Computed values

r2SCAN gives the As3 Cs1 O16 Zr4(001) surface (P4̄2m) (remark: may be polar) a surface formation energy of 0.65 J/m^2.
DD-RSH-CAM with spin-orbit coupling predicts that Cs3 F6 Sb1 (R3) has a calculated DD-RSH-CAM minimum direct gap minus fundamental gap of 0.12 eV.
r2SCAN predicts that the (121) surface of Zn2SnSiSb4 (I-4) has a surface formation energy of 0.58 J/m^2.
r2SCAN gives OsB4 (P42/nmc) a magnetization M of 0.00 μ_B/atom.